First-principles data

We ran r2SCAN+rVV10 on an O atom (bonded to N) of gaseous tricarbonyl(nitrosyl)cobalt (Co(CO)3(NO)) (isolated molecule) and found that its bond length O-N is 1.15 Å.
We ran r2SCAN+rVV10 on the reaction Si-F + HBr → Si-Br + HF of one molecule with one Si-F bond in amorphous Si36F8O68 representing fluorosilicate glass (SiOF) with 7 at.% F (at one 1.58 Å bond picked as typical, with the attacked Si bonded to F at 1.58, O at 1.60, O at 1.62 and O at 1.62 Å, and the leaving F to 1 Si) (remark: this method missed its lab check on reaction energies; the glass is a bond-switching model) and found that its free energy of reaction (each gas at 1 bar, with the by-product removed to the gas, 25 °C) is 0.88 eV, its free energy of reaction (each gas at 1 bar, with the by-product removed to the gas, 400 °C) is 0.89 eV and its free energy of reaction (each gas at 1 bar, with the by-product removed to the gas, 900 °C) is 0.89 eV.
When a Hf atom (bonded to 7 O at 1.98 to 2.32 Å; 7.1 Å into the amorphous HfSiO4 from the interface) in a stack of HfSiO4/Si(001) interface is calculated with PBEsol ΔSCF on HSE06 geometries (remark: atoms' shifts narrowly missed their lab check; one small model of the interface; a final state kept from drawing electrons into an empty level; the frozen core made Hf's shifts 21% too large in test molecules), the core-level Hf 4f binding-energy shift (relative to the mean line inside the amorphous HfSiO4) is 0.00 eV, the initial-state part of the Hf 4f shift (relative to the mean line inside the amorphous HfSiO4) is -0.10 eV and the final-state (screening) part of the Hf 4f shift (relative to the mean line inside the amorphous HfSiO4) is 0.10 eV.
When the (F(O)–F(i)) defect complex in α-quartz silicon(IV) oxide (charge -1, spin 1/2, about C1 symmetry) is calculated with DD-PBE0 on HSE06 geometries (remark: this charge is never the stable one), the net spin on all the F atoms is 0.16 electrons, the net spin on all the O atoms is 0.21 electrons and the net spin on all the Si atoms is 0.63 electrons.